corundum (Al₂O₃), Ca substituting for Al adjacent to C substituting for O, charge -1, spin 1, about C1 symmetry, nucleus: Ca with 5 O at 2.07 to 2.34 Å and 1 C at 2.34 Å, part of the defect, 2.34 Å from the atom with the most spin by r²SCAN on HSE06 geometries -> quadrupole coupling eQVzz/h of ⁴³Ca -4.82 MHz, net spin on the atom (in its Voronoi cell) 0.059 electrons